We ran r²SCAN+rVV10 on Sb4(P2Se6)3 (P21/c) and found that its cell volume per atom is 26.8 Å3/atom.
We ran r²SCAN on a (211)-oriented surface of Fe5B3 (I4/mcm) and found that its surface formation energy is 2.87 J m⁻².
We ran r²SCAN on a (111)-oriented surface of Hf2N (Pnnm) and found that its surface formation energy is 2.19 J m⁻².
We ran r²SCAN on Cu2TiO3 (Cmc21) and found that its κph,a (300 K, r2SCAN BTE) is 2.26 W/m-K, its lattice thermal cond. κ_latt ∥ b (T = 300 K, r2SCAN, Boltzmann eq.) is 2.25 W/m-K, its lattice thermal conductivity κL in the c direction at room temperature from the phonon BTE with the r2SCAN functional is 1.53 W/m-K, its thermal-conductivity-weighted median phonon mean free path at room temperature from r2SCAN BTE calculations is 3.6 nm, its κL (avg., isotopically pure, 300 K, r2SCAN-BTE) is 2.02 W/m-K and its Γ_4ph/Γ_total of heat-carrying phonons at room temperature (r2SCAN, BTE) is 28.1 %.
When AgAlGeSe4 (I-4) is calculated with r²SCAN's bands fitted to HSE06's (with spin-orbit coupling), the electronic band gap used (HSE06 hybrid functional, spin-orbit effects included) is 2.37 eV.
We ran r²SCAN on BiRu2O6 (P-31m) and found that its magnetic moment is 0.00 μ_B/atom.
When cinnabar (HgS) is calculated with strained cells' stresses (r²SCAN+rVV10), the longitudinal elastic constant supplied to AMSET is 44 GPa.
When Y3Mg2Ru (P4/mmm) is calculated with optB86b-vdW, the cell volume per atom is 24.7 Å3/atom.